DFT results

Formula	Case	Theory	Remark	Result
amorphous multicomponent oxide with In, Ga and Zn cations in a mole ratio of 1:1:4	O atom (bonded to 1 In and 3 Zn; 3.81 Å from the defect) at an O vacancy (charge 0; the missing O was bonded to 4 Zn; nearest metals Zn at 1.7 Å, Zn at 1.9 Å, Zn at 1.9 Å, Zn at 3.0 Å and In at 3.4 Å)	r2SCAN	not checked against measurements; a learned potential made the glass; with the core hole its sign may differ	initial-state O 1s binding-energy shift (relative to its element's mean in the defect-free film) 0.06 eV; initial-state O 1s binding-energy shift (relative to the same atom without the defect) -0.11 eV
clean Ru(0001)	surface Ru atom (bonded to 9 Ru, and to O of the adsorbate; level with the adsorbate-free surface's top heavy atom; one of 2 alike) beside intact adsorbed acetone, surface coverage 0.99 nm⁻²	r²SCAN on r²SCAN+rVV10 geometries	-	Bader charge of Ru (ground state) 0.11 e; Bader charge of Ru (with the core hole, counting its charge) -0.17 e
amorphous InGaZnO4 (a-InGaZnO4)	O atom (bonded to 2 In, 1 Ga and 1 Zn at 2.05 to 2.19 Å), quenched, defect-free, sample ID 3	r2SCAN	such values missed their lab check; a learned potential made the glass	quadrupole coupling C_Q of ¹⁷O -1.43 MHz; field-gradient asymmetry η 0.80
an adlayer of atomic C on Ru/Si-terminated CsCl-type RuSi(110)	0.97 nm² cell	rev-vdW-DF2	not checked against measurements	mean formation energy per adsorbate (1.0 per nm², against CH4(g) and H2(g)) 2.18 eV; mean formation energy per adsorbate (4.1 per nm², against CH4(g) and H2(g)) 2.45 eV
free-standing (101) slab of polar orthorhombic (Pca21) Hf0.5Zr0.5O2 with 8 cation layers	c as the polar axis, Hf layers alternating with Zr layers, 37 Å² surface cell with 2 H2O added to each side and 1 H⁺ removed from the positive side and placed on the negative side	r²SCAN+rVV10	not checked against measurements	mean bond length of H2O bound to 1 cation (at the polarization's negative face) 2.28 Å; mean Bader charge of H2O bound to 1 cation (at the polarization's negative face) 0.01 e
clean (0001)-oriented α-Al2O3 surface	C atom (bonded to H, N and C; C-N 1.35 Å, C-C 1.40 Å) of intact adsorbed pyrrole, surface coverage 0.73 nm⁻²	HSE06 ΔSCF on r²SCAN+rVV10 geometries	not checked against measurements	core-level C 1s binding-energy shift (relative to C bonded to H, N and C in gaseous pyrrole) 0.26 eV
amorphous SiO2 film surface with an areal OH density of 4.1/nm²	2,2,6,6-tetramethyl-3,5-heptanedione (enol) adsorbed, supercell area of 1.45 nm²	HSE06-D3(BJ)//r²SCAN+rVV10	not checked against measurements; one patch of a glass that a learned potential made; the slab has a lower form	molecular adsorption energy (negative if bound) -1.34 eV
the gas-phase reaction AlH(CH3)I → AlI + CH4	-	RPBE//PBE0-D3(BJ)	not checked against measurements	reaction enthalpy at 298 K 37.3 kJ/mol